| Crystal | Space group | Method | Result |
|---|---|---|---|
| CrMoO₄ | No. 109 | DFT-HSE06 | formation enthalpy -2.07 eV per atom |
| Pb₃Ni₃O₁₁ | No. 201 | DFT-r2SCAN | V/N 10.5 Å3/atom |
| Fe₂VO₅ | No. 15 | r2SCANh | V/N 12.1 Å3/atom |
| K8Ag2WS8 | C2 | DFT-r2SCAN | magnetic moment 0.00 μ_B/atom |